Crystal & Symmetry & Method & Electronic DOS in a window of about ±0.2 eV centered on the Fermi energy [states/eV per atom] & Mean Fermi speed [10⁵ m/s] \\
\hline
MgCuPI & P4/mmm & RPBE+D3 & 0.622 & 4.153 \\